Formula & Symmetry & Theory & Remark & Result & lab value \\
\hline
monoclinic Zr₂Nb₄C₃ & C2/m, no. 12 & r²SCAN & - & density 7.252 g/cm³; mean distance to the nearest neighbour 2.210 Å; lattice constant a 16.73 Å; lattice constant b 3.170 Å; lattice constant c 5.099 Å; β of the conventional cell 91.72 ° & - \\
monoclinic CSi₂ & C2/m, no. 12 & GGA-PBE & - & density 2.817 g/cm³; mean distance to the nearest neighbour 1.819 Å; lattice constant a 11.28 Å; lattice constant b 3.233 Å; lattice constant c 4.891 Å; β of the conventional cell 115.7 ° & - \\
NbWO5 & I4mm & GGA-PBE & - & density 4.528 g/cm³; mean distance to the nearest neighbour 1.886 Å; lattice constant a 5.282 Å; lattice constant c 9.379 Å; mean distance from the Nb site to its 5 nearest neighbours 1.944 Å & - \\
rhombohedral CoRu & R3̄m, no. 166 & GGA-PBEsol & not the ground state & density 11.16 g/cm³; mean distance to the nearest neighbour 2.545 Å; lattice constant a 2.581 Å; lattice constant c 12.38 Å; shortest distance from Ru to another atom 2.545 Å & - \\
monoclinic Nb₂TaNa₃O₉ & Cm, no. 8 & GGA-PBEsol & - & density 5.202 g/cm³; mean distance to the nearest neighbour 2.037 Å; lattice constant a 5.582 Å; lattice constant b 16.71 Å; lattice constant c 3.968 Å; β of the conventional cell 90.32 ° & - \\
monoclinic Al₂Ga₃P₂Sb₃ & Cm, no. 8 & GGA-PBEsol & - & density 4.577 g/cm³; mean distance to the nearest neighbour 2.455 Å; lattice constant a 21.47 Å; lattice constant b 4.140 Å; lattice constant c 5.857 Å; β of the conventional cell 105.8 ° & - \\
cubic NbLaBa₂O₆ & Fm3̄m, no. 225 & GGA-PBE & - & density 6.001 g/cm³; mean distance to the nearest neighbour 2.259 Å; lattice constant a 8.737 Å; mean distance from the La site to its 6 nearest neighbours 2.364 Å & a = 8.592 Å (cubic) \\
CdZn2Te3 & Imm2 & GGA-PBE & - & density 5.473 g/cm³; mean distance to the nearest neighbour 2.706 Å; lattice constant a 4.461 Å; lattice constant b 13.42 Å; lattice constant c 6.347 Å; mean distance from the Cd site to its 4 nearest neighbours 2.853 Å & - \\